First-principles data

TM run on Ba3AlN3 (space group P63/m) finished: calculated smallest direct gap = 0.237 eV
HISS run on (001)-oriented Cs2AgCl surface (space group Cmcm, orthorhombic), 9.8 Å thick finished: calculated smallest direct gap = 0.385 eV